DFT results

clean molybdenum (110) surface, ordered monolayer of the carboxylic acid C12H24O3 (R-COOH → RCOO* + ½ H2, R = 11-hydroxyundecyl), surface density 3.58 molecules per nm², 1 in each cell
functional: rev-vdW-DF2
remark: this kind of calculation missed its lab check; such tilts were far too large; a carboxylate has bent over, and binds through its carbon too
tail tilt angle θ from the surface normal: 52 degrees

clean ruthenium (0001) surface, ordered monolayer of the phosphonic acid C8H19O3P (R-PO(OH)2 → RPO3H* + ½ H2, R = octyl), surface density 3.97 molecules per nm², 1 in each cell
functional: rev-vdW-DF2
remark: this kind of calculation missed its lab check; such tilts were far too large
tail tilt angle θ from the surface normal: 46 degrees

α-Al2O3 (surface orientation (0001), no adsorbates), ordered monolayer of the phosphonic acid C12H27O3P (R-PO(OH)2 → RPO3H* + H*, R = dodecyl, H* on a surface anion), surface density 2.56 molecules per nm², 1 in each cell
functional: rev-vdW-DF2
remark: this kind of calculation missed its lab check; such tilts were far too large; protons moved, so the layer isn't quite the equation's product; includes a rearrangement of the surface
tail tilt angle θ from the surface normal: 64 degrees

clean copper (100) surface, ordered monolayer of the phosphonic acid C10H6F17O3P (R-PO(OH)2 → RPO3H* + ½ H2, R = 1H,1H,2H,2H-perfluorodecyl), surface density 2.25 molecules per nm², 1 in each cell
functional: rev-vdW-DF2
remark: this kind of calculation missed its lab check; such tilts were far too large
tail tilt angle θ from the surface normal: 55 degrees

adsorbate-free Cu2O(111), ordered monolayer of the thiol C6H5F9S (R-SH → RS* + H*, R = 1H,1H,2H,2H-perfluorohexyl, H* on a surface anion), surface density 3.23 molecules per nm², 1 in each cell
functional: rev-vdW-DF2
remark: this kind of calculation missed its lab check; such tilts were far too large; a non-stoichiometric surface may be more stable; includes a rearrangement of the surface
tail tilt angle θ from the surface normal: 43 degrees

clean gold (111) surface, ordered monolayer of the phosphonic acid C12H27O3P (R-PO(OH)2 → RPO3* + H2, R = dodecyl), surface density 4.58 molecules per nm², 1 in each cell
functional: rev-vdW-DF2
remark: this kind of calculation missed its lab check; such tilts were far too large; without the herringbone reconstruction
tail tilt angle θ from the surface normal: 38 degrees

bare W(110), ordered monolayer of the thiol C12H23F3S (R-SH → RS* + ½ H2, R = 12,12,12-trifluorododecyl), 3.54 molecules per nm², 1 per cell
functional: rev-vdW-DF2
remark: this kind of calculation missed its lab check; such tilts were far too large
tail tilt angle θ from the surface normal: 50 degrees

β-Si3N4(0001) surface with 6.0 OH/nm² and 6.0 NH/nm², ordered monolayer of the silanetriol C11H26O3Si (O-H* + R-Si(OH)3 → O-Si(OH)2R* + H2O, R = undecyl), surface density 2 molecules per nm², 1 in each cell
functional: rev-vdW-DF2
remark: this kind of calculation missed its lab check; such tilts were far too large; the silanes aren't cross-linked
tail tilt angle θ from the surface normal: 69 degrees

bare (001)-oriented monoclinic HfO2 surface, ordered monolayer of the carboxylic acid C11H5F17O2 (R-COOH → RCOO* + H*, R = 1H,1H,2H,2H-perfluorodecyl, H* on a surface anion), surface density 1.9 molecules per nm², 1 in each cell
functional: rev-vdW-DF2
remark: this kind of calculation missed its lab check; such tilts were far too large; includes a rearrangement of the surface
tail tilt angle θ from the surface normal: 63 degrees

(2×1)-reconstructed Ge(100) surface with each dimer atom capped by a single H, ordered monolayer of the alkyne C10H18 (Ge-H* + R-C≡CH → Ge-CH=CHR*, R = octyl), surface density 3.13 molecules per nm², 1 in each cell
functional: rev-vdW-DF2
remark: this kind of calculation missed its lab check; such tilts were far too large
tail tilt angle θ from the surface normal: 59 degrees

clean platinum (111) surface, ordered monolayer of the thiol C18H38S (R-SH → RS* + ½ H2, R = octadecyl), surface density 3.75 molecules per nm², 1 in each cell
functional: rev-vdW-DF2
remark: this kind of calculation missed its lab check; such tilts were far too large
tail tilt angle θ from the surface normal: 48 degrees

clean cobalt (0001) surface, ordered monolayer of the carboxylic acid C12H24O2 (R-COOH → RCOO* + ½ H2, R = undecyl), surface density 4.76 molecules per nm², 1 in each cell
functional: rev-vdW-DF2
remark: this kind of calculation missed its lab check; such tilts were far too large
tail tilt angle θ from the surface normal: 33 degrees